amorphous InGaZnO<sub>4</sub> cooled from the melt at 3 K/ps, O atom (bonded to 2 In and 2 Zn at 1.97 to 2.18 Å), defect-free, quenched sample 3; HSE06 on r2SCAN geometries (remark: such values missed their lab check; a learned potential made the glass); ¹⁷O NMR quadrupolar coupling parameter C_Q -2.02 MHz